DFT results

1. one Ta adatom on strained Cu(110) (εxx = εyy = +3%): r²SCAN+rVV10 (remark: the adatom is metastable, as it's lower once it enters or rearranges the surface) energy change on exchange with a surface atom -1.005 eV